| Formula | Space group | Case | Theory | Remark | Result | measured |
|---|---|---|---|---|---|---|
| H4PdRb2 | P42/mnm | - | HSEsol | - | computed max. energy gap near E_F 4.303 eV; computed E_LUMO − E_HOMO 4.303 eV | - |
| Ir2TaTi | P4/mmm | - | r²SCAN | - | density of states within about 0.2 eV of the Fermi energy 0.470 states/eV per atom; average band velocity magnitude at E_F 4.579 10⁵ m/s | - |
| LaMg4Sr | F-43m | neutral Mg self-interstitial, 24-atom host supercell | v2-sregTM | - | density of states within about 0.4 eV of the Fermi energy 0.803 states/eV per atom | - |
| WC-type BRu | - | substitutional Pb on the Ru site, sublattice concentration 1/18 | DFT-LDA | - | density of states within about 0.4 eV of the Fermi energy 0.338 states/eV per atom | - |
| ordered Zr0.5Ti0.5PtSi | P-4m2 | - | DFT-LDA | - | computed max. energy gap near E_F 0.989 eV; computed E_LUMO − E_HOMO 0.989 eV | - |
| AlFe3 | P4/mmm | substitutional Co on the Fe site (next to 4 Al and 10 Fe), sublattice concentration 1/24 | r²SCAN | doubtful | substitution energy -0.2 eV | - |
| NiAuIn4 | P4/mmm | neutral In-on-Au antisite, 24-atom cell, from the pure elements | r²SCAN | - | E_f 1.2 eV | - |
| BaBr3Rb | Pmmn | - | DFT-LDA | - | average electron effective mass 0.36 m_0 | - |
| Ir2La2P3Pt2 | I-4m2 | substitutional Se on the P site (5-fold site), sublattice concentration 1/12 | r²SCAN | - | unit-cell parameter a 4.120 Å; c-axis length 19.60 Å; average distance from the impurity site to the 5 nearest atoms 2.655 Å; volumetric strain based on volume per atom 0.917 % | - |
| As5Ga3In3P | P1 | - | GGA-PBEsol | - | E_f -0.2 eV per atom | - |
| RuTa2W | Fm-3m | neutral W-site vacancy, 32-atom cell, μ_i = μ_i(pure element) | N12 | - | E_f 2.0 eV | - |
| ordered In0.2Al0.8Sb (100) | I-4m2 | film 6.6 angstroms in thickness | HSE | - | average nearest-neighbor distance ⟨d_NN⟩ 2.686 Å; film thickness measured between the outermost atomic centers 5.103 Å; minimum distance between any two atoms 2.657 Å | - |
| CrNb5 | Cmmm | substitutional Zr on the Nb site (site 2 of 3), dopant: Zr, 10% | r²SCAN | - | unit-cell parameter a 4.771 Å; unit cell dimension b 13.38 Å; c-axis length 3.251 Å; average distance from the impurity site to the 14 nearest atoms 3.050 Å; volumetric strain based on volume per atom 2.010 % | - |
| Mg2ZnBN3 | P63/mmc | As substituting for N (5-fold site), 4.17% As | RS-DDH | - | computed max. energy gap near E_F 1.709 eV; computed E_LUMO − E_HOMO 1.709 eV | - |
| MgPd7Sb2As2 | C2/m | P substituting for As, 1 in 8 | r²SCAN | - | density of states within about 0.4 eV of the Fermi energy 0.419 states/eV per atom | - |
| Ag4Zn3Zr2 (001) | Fmmm | film 6.7 angstroms in thickness | TASK | - | density of states within about 0.2 eV of the Fermi energy 0.686 states/eV per atom | - |
| Cd2MgS3 | P3m1 | substitutional Bi on the S site (site 1 of 6), sublattice concentration 1/18 | PBEsol+D3(BJ) | doubtful: it includes the strain energy of another functional's geometry | substitution energy 4.2 eV | - |
| ordered In0.5Ga0.5BAs2 (010) | P1 | film 5.5 angstroms in thickness | HISS | - | computed E_gap 0.7 eV | - |
| Se4SnY5 | I4/m | substitutional Te on the Se site, sublattice concentration 1/12 | HISS | - | density of states within about 0.4 eV of the Fermi energy 0.350 states/eV per atom | - |
| PdPtSTe3 | P3m1 | sheet, 2-layer stack | rVV10 | doubtful: the average over energy may be far from the value at the Fermi level itself, and can even change the other way | density of states within about 0.2 eV of the Fermi energy 0.480 states/eV per atom | - |
| HfTe5 | Cmcm | V substituting for Hf, 1 in 6 | r2SCAN+rVV10 | doubtful: the moment doesn't fit the electron count, so bands are partly filled on this k-mesh | net spin magnetisation per cell 1.273 μ_B; largest atomic spin magnetic moment 1.644 μ_B | - |
| Hf3N4Nb | C2/c | - | PET-OMat-S (machine-learned potential) | - | E_f -1.6 eV per atom | - |
| F6K2Ni (110) | Fm-3m | film 11.4 angstroms in thickness | DFT-LDA | - | E_vac − E_VBM 8.0 eV | - |
| D019 Ir3Mo | - | - | revTPSS | doubtful: it includes the strain energy of another functional's geometry | E_f -0.3 eV per atom | - |
| FeO6Ra2Ta | Fm-3m | - | MS1 | not the ground state | largest atomic spin magnetic moment 4.136 μ_B | - |
| Hf2CSb | R-3m | (11-20) surface, 5.1 Å film | HSE | - | E_vac − E_F 4.2 eV | - |
| double perovskite Cl6Cs2NaSb | Fm-3m | neutral Li interstitial, 30-atom cell, μ_i = μ_i(pure element) | MACE-MPA-0+D3(BJ) (machine-learned potential) | - | E_f -1.3 eV | - |
| B3IrNb (001) | Cmcm | film 4.7 angstroms in thickness | r²SCAN | - | E_vac − E_F 5.1 eV | - |
| GaSb | P42/mnm | - | LAK | - | computed smallest direct gap 0.668 eV | GaSb (sphalerite, F-43m): band gap = 0.68 eV (298 K) |
| HgSSe2Zn2 | Imm2 | substitutional P on the Se site (next to 2 Hg and 2 Zn), sublattice concentration 1/10 | vdW-DF3-opt2 | doubtful: it includes the strain energy of another functional's geometry | substitution energy 1.4 eV | - |
| ordered Sn0.1Ge0.9 | I-4m2 | substitutional Bi on the Sn site, sublattice concentration 1/5 | r2SCAN+SOC | - | density of states within about 0.4 eV of the Fermi energy 0.147 states/eV per atom | - |
| PtS10Sn4 | C2/m | sheet, 1-layer | HSE06+D3(BJ) | doubtful: differences from other cells or methods may come from unequal k-meshes, smearings or other settings | computed E_gap 2.5 eV | - |